Simulation summary

rhombohedral Al₂Bi₂O₇Sr in R32
functional: r²SCAN
Sr RMS displacement per axis at 0 K: 0.042 angstrom
Bi RMS displacement per axis at 0 K: 0.034 angstrom
Al RMS displacement per axis at 0 K: 0.046 angstrom
O RMS displacement per axis at 0 K: 0.064 angstrom

monoclinic S₂Sb in C2/m
functional: r2SCAN + spin-orbit coupling
undoped Seebeck coefficient at 600 K: 100 μV K⁻¹

R-3m Bi2Te3(0001) on Amm2 BaTiO3(010)
functional: r2SCAN+rVV10 with HSE06 band edges
VBO (Bi₂Te₃ relative to BaTiO₃): 1.73 eV
CBO (Bi₂Te₃ relative to BaTiO₃): -1.71 eV

monoclinic AuMnPd₄ in C2/m
functional: r2SCAN + spin-orbit coupling
magnetocrystalline anisotropy K: 0.027 MJ/m³
magnetocrystalline energy: 0.016 meV per magnetic atom

Cu3ZnF8 in P1
functional: r²SCAN
effective hole mass along a direction 3 degrees from the crystallographic b axis: 6.0 m_0
mh at 8° to the (100) plane normal: 43 m_0

orthorhombic BrMnSbSe₂ in Pnma
functional: r2SCAN + spin-orbit coupling
Mn orbital moment for magnetization along the a axis: 0.014 μB
μ_orb of Mn (spins ∥ c): 0.014 μB

HgCdSe2 in P3m1, holes
functional: HSE06 + spin-orbit coupling
Seebeck coefficient α for a doping density of 1e+18/cm³ at 900 K: -134 μV K⁻¹
Seebeck coefficient α for a doping density of 1e+19/cm³ at 900 K: 388 μV K⁻¹
Seebeck coefficient α for a doping density of 1e+20/cm³ at 900 K: 260 μV K⁻¹
Seebeck coefficient α for a doping density of 1e+21/cm³ at 900 K: 112 μV K⁻¹

K4LaNp3S8 in R-3m
functional: r2SCAN+rVV10 shifted to the HSE06 gap
n(E ⊥ c) at 589 nm: 3.00
refractive index for 589 nm light polarised parallel to the c-axis: 2.19

amorphous Al₂₀B₃₄Mo₄₆
functional: r²SCAN
remark: a learned potential made the glass
elastic modulus: 197.277 GPa

tetragonal CrIrRh in I4mm
functional: r²SCAN
EFG tensor eigenvalue Vzz for Ir: 5.30 ×10²¹ V/m²
EFG asymmetry parameter η at the Ir site: 0.42
Ir quadrupolar coupling constant CQ (absolute value): 105 MHz
highest NQR transition frequency for Ir: 53.8 MHz

Zr3IrAl3 in Cmcm
functional: r²SCAN
mean Bader charge on iridium atoms: -3.37 e
mean Bader charge on aluminum atoms: -0.10 e

I-43d Sc₄C₃(100) with a P4₂/mnm RuIn₃(100) overlayer
functional: r2SCAN+rVV10
interface dipole Δ: 1.24 eV

Cr2MnGa in Imm2
functional: r2SCAN + spin-orbit coupling
Mn orbital moment for magnetization along the a axis: 0.010 μB
Mn orbital magnetic moment (spin quantization axis along b): 0.010 μB

C2/m In₂Ge₂O₇(010) with a P4₂/nmc HfO₂(001) overlayer
functional: r2SCAN+rVV10
work of interfacial separation: 1.76 J m-2
interface dipole Δ: 0.60 eV

Mg/AlGaAs₂(001) Schottky junction
functional: r²SCAN
areal energy density of the interface: -0.04 J m-2

rhombohedral Cl₁₈Ta₆Y in R-3
functional: r2SCAN+rVV10
nearest-neighbour Ta–Cl distance: 2.44 angstrom
nearest-neighbour Y–Cl distance: 2.64 angstrom

tetragonal CuEuFS in P4/nmm
functional: r2SCAN+U
TC: 3.5 K
T_MFA: 4.4 K
ΘCW: 4.4 K
total magnon bandwidth W_mag: 0.42 meV
stiffness constant D in the magnon dispersion E = Dq²: 1.2 meV Å²
exchange stiffness: 0.05 pJ/m

orthorhombic Am₄AuPd₃ in Pmm2, 197Au Mössbauer effect
functional: r²SCAN
ΔEQ(Au): 1.97 mm/s
EFG tensor eigenvalue Vzz for Au: 18.5 ×10²¹ V/m²
EFG asymmetry parameter η at the Au site: 0.08

monoclinic CoFeO₆Y₂ in C2/m
functional: HSE
calculated bandgap: 2.76 eV

monoclinic Na₂Ti₆O₁₃ (sodium hexatitanate) in C2/m, at the r2SCAN geometry
functional: G0W0@HSE06
calculated bandgap: 5.18 eV
experimental value: band gap = 3.5 eV (powder)

triclinic CaFe₂O₁₄P₄ in P-1
functional: r2SCAN + spin-orbit coupling
magnetocrystalline anisotropy K: 0.026 MJ/m³
magnetocrystalline energy: 0.020 meV per magnetic atom

Ti2IrZn5 in Pbam
functional: r²SCAN
EFG tensor eigenvalue Vzz for Ir: 13.8 ×10²¹ V/m²
EFG asymmetry parameter η at the Ir site: 0.84

trigonal CaMg₂O₈P₂ in P-3, temp. 300 K
functional: r²SCAN
median phonon scattering time for heat-carrying modes: 3.3 ps

R3m Sb₂TeSe₂(0001) with a Fd-3m La₂Zr₂O₇(110) overlayer
functional: r2SCAN+rVV10
interface dipole Δ: -0.06 eV

tetragonal IrNiPt₆ in I4/mmm
functional: r²SCAN
Ir quadrupolar coupling constant CQ (absolute value): 107 MHz
highest NQR transition frequency for Ir: 53.3 MHz

tetragonal As₂Cd₂CeLaO₂ in P4mm
functional: r²SCAN
energy above the hull (EAH): 0.0 meV per atom

monoclinic Au₂Sn₄Y₃ in C2/m
functional: r²SCAN
EFG tensor eigenvalue Vzz for Au: 17.9 ×10²¹ V/m²
EFG asymmetry parameter η at the Au site: 0.31
Au quadrupolar coupling constant CQ (absolute value): 237 MHz
highest NQR transition frequency for Au: 120 MHz

tetragonal Mn₃O₁₀Sr₄ in I4/mmm
functional: r2SCAN + spin-orbit coupling
magnetocrystalline energy: 0.013 meV per magnetic atom

monoclinic IrK₃Na₂O₆ in C2/m
functional: r²SCAN
TC: 90 K
stiffness constant D in the magnon dispersion E = Dq²: 118 meV Å²
exchange stiffness: 0.55 pJ/m

tetragonal Ge₄In₂Ir₄Sr in I-42m
functional: r²SCAN
EFG tensor eigenvalue Vzz for Ir: -16.0 ×10²¹ V/m²
EFG asymmetry parameter η at the Ir site: 0.11

orthorhombic Al₂Ca₃Si₂ in Immm, electron transport
functional: r2SCAN + spin-orbit coupling
remark: The undoped crystal's own electrons and holes change the coefficient by 10 μV/K or more up to 10²¹ per cm³ at 300 K, up to 10²¹ at 600 K and up to 10²¹ at 900 K, and the second set's often at heavier doping and lower temperature too. Those values, of which some even have their sign reversed, hang on the overlap, and on giving electrons and holes the same relaxation time. r2SCAN can close a real gap. HSE06 gives these bands no gap
(S²σ/τ)_max at T = 600 K: 0.042 ×10¹⁰ W/(m K² s)

tetragonal AuLaY in P4/nmm
functional: r²SCAN
EFG tensor eigenvalue Vzz for La: -0.23 ×10²¹ V/m²
La quadrupolar coupling constant CQ (absolute value): 1.16 MHz
highest NQR transition frequency for La: 0.248 MHz